formula; space group; system; method; remark; result
half-Heusler PtScSb; F-43m, No. 216; -; HSE06 with spin-orbit coupling where it matters, averaged at 300 K, over all directions; -; avg. m_h* at the HSE06 level 0.31 m0
CrMg6LiO8; P4/mmm, No. 123; -; HSE06 hybrid DFT; -; magnetic moment 0.00 μB/atom
Bi4As2Se3; P-3m1, No. 164; -; HSE06 hybrid DFT; -; calculated minimum direct band gap 0.62 eV
CoCu16Y7O32; P1, No. 1; -; r2SCAN+U; -; formation energy from the elements -1.78 eV per atom
BaZnC2N4; Pbca, No. 61; -; HSE06 hybrid DFT; -; calculated electronic band gap 4.99 eV
Y18Cu6GeSi5S42; R3; (01-12) surface; r2SCAN meta-GGA; perhaps lowered by a distortion; γ_surf 0.70 J/m2
Ga3AlN4; Pm; -; the study of doping limits (r2SCAN, against HSE06's band edges); -; "E_C − E_F at the n-type doping limit -0.84 eV; p-type Fermi-level pinning energy above the valence-band maximum 0.27 eV; minimum of the electron and hole doping limits -0.84 eV"
Ni8ZrYB2; P6/mmm, No. 191; -; r2SCAN meta-GGA; -; bulk modulus B_0 189 GPa
Ta3C2; Immm; (010) surface, slab: large; RPBE; -; adsorption energy of CO calculated with the RPBE functional -3.68 eV
NiCo32B31; Pm, No. 6; non-spin-polarized; r2SCAN meta-GGA; -; "theoretical density 7.70 g/cm³; cohesion energy 5.67 eV per atom; density of states at the Fermi level 0.377 per eV per atom"
SnTiO4; I4_1md, No. 109; -; HSE06 hybrid DFT; -; volume 11.2 A^3/atom
ordered Ta0.5Nb0.5C; R-3m, No. 166; -; DFT (PBEsol); -; formation energy from the elements -0.65 eV per atom
antiperovskite Lu3InN; Pm-3m; -; r2SCAN meta-GGA; -; formation energy from the elements -1.14 eV per atom
SnCu16Si7Se16S8; Pm, No. 6; -; r2SCANh; -; calculated electronic band gap 1.42 eV
Fe3Ir; Fm-3m; neutral Fe vacancy; r2SCAN meta-GGA; -; ΔM_tot per vacancy -2.18 Bohr magnetons
Y4C7; P2_1/c, No. 14; neutral V_C defect; r2SCAN meta-GGA; -; "vacancy formation energy of the most electronegative element 1.27 eV; ΔM_tot per vacancy 0.00 Bohr magnetons"
In2CdSiSb4; I-42m, No. 121; -; HSE06+D3; -; calculated electronic band gap 0.93 eV
Al2ZnGeN4; Pmn2_1, No. 31; -; r2SCAN meta-GGA; -; "theoretical density 4.73 g/cm³; E_compound − E_competing phases -3 meV/atom; cohesion energy 4.95 eV per atom"
ZrTeSe; P3m1, No. 156; -; r2SCAN+rVV10; -; magnetic moment 0.00 μB/atom
BeZnGe2N4; Pc, No. 7; -; r2SCAN meta-GGA; -; "hydrogenic donor binding energy 43.6 meV; effective Bohr radius of a hydrogenic donor 17.1 angstrom; ε_static (point-charge screening) 9.7"
Sc2GeSe4; Fd-3m, No. 227; As_Se defect; the study of a defect (r2SCAN+rVV10, against HSE06's band edges); -; ΔH_f of the defect at E_F = E_VBM + E_g/2 in its most favorable growth limit 0.80 eV
NbSn16Ca7O32; Cm, No. 8; -; r2SCAN meta-GGA; -; volume 15.2 A^3/atom
silicon monoselenide; Cmc2_1, No. 36; -; r2SCAN+D4; -; "shear modulus of elasticity 20 GPa; elastic modulus 48 GPa"
Mo2ZnO7; P2_1, No. 4; Sc_Zn defect; the study of a defect in HSE06 (in r2SCAN's lattice); -; "HSE06 donor charge transition level below the conduction band minimum 1.17 eV; defect acceptor charge transition level (CTL) relative to E_V from the HSE06 hybrid functional 4.51 eV; deepest defect energy level above the VBM or below the CBM, whichever is closer (DFT-HSE06) 1.17 eV"